When the recoil ejection of H from the surface of HF/Si(100) at a coverage of 5.1 HF per nm² (starting from the clean p(2×2) buckled-dimer surface) (outermost H atom with 1 H-Si bond to the surface, 3.707 eV recoil along the outward surface normal, 1.18 nm² cell, 0 K, single trajectory) is calculated with r2SCAN molecular dynamics, the height gained by the hydrogen atom after 2.14 fs is 0.53 angstrom, the height gained by the hydrogen atom after 4.98 fs is 1.05 angstrom, the height gained by the hydrogen atom after 9.32 fs is 1.56 angstrom and the height gained by the hydrogen atom after 15.59 fs is 2.05 angstrom.